Calculated properties

## Bi3SbTe6 (Cm)
HSE06+D3(BJ) results
calculated band-gap energy: 0.59 eV

## V2CN (No. 187)
PBEsol results
calculated band-gap energy: 0.00 eV